Calculated properties

a-SiO₂ with an OH site density of 4.1 sites/nm², reaction O-H* + Ir(MeCp)(chd) → O-Ir(MeCp)(chd·H)* (Ir(MeCp)(chd) = (1,3-cyclohexadiene)(methylcyclopentadienyl)iridium) at a full inhibitor layer of (dimethylamino)trimethylsilane (bound by SiMe3(NMe2) + H* → SiC3H9* + C2H7N; 2.8 per nm²), less one molecule per cell,, 1.45 nm² cell, gas at 10 Pa by transition-state theory on ωB97M-V//r2SCAN+rVV10 (remark: not checked against measurements; one patch of a glass that a learned potential made; the slab has a lower form; with estimated vibrations) → log10 of the rate constant of the reaction from the adsorbed state in s⁻¹ (250 °C) -7.9
TiN(100) (clean surface), reaction RuO4 → RuO4* (between the inhibitors) at a full inhibitor layer of 1-hexyne (bound by BuCCH → C6H9* + ½ H2; 5.6 per nm²), 1.78 nm² cell, gas at 10 Pa by transition-state theory on optB88-vdW//r2SCAN+rVV10 (remark: not checked against measurements; from a constrained structure, not a true saddle; its electronic state is in doubt; the adsorbed precursor is ionized, so this holds only at about one per cell; the inhibitors move aside, over an unknown barrier; the top may be a constrained point on the way into the layer; with estimated vibrations) → log10 of the rate constant of the reaction from the adsorbed state in s⁻¹ (250 °C) 8.9